amorphous GeSe, reaction Ge-Se + CH3OH → Ge-OCH3 + H-Se of one molecule with one Ge-Se bond, at one 2.4 Å bond picked as typical, with the attacked Ge bonded to 2 Se and 2 Ge, and the leaving Se to 2 Ge at an angle of 96° to the bond, in the product | r2SCAN+rVV10 (remark: a learned potential made the glass; the search may have missed a lower form) | Bader charge of the attacked Ge 0.82 e | Bader charge of the leaving Se -0.18 e | Bader charge of the molecule's O -1.18 e | Bader charge of the transferred H -0.07 e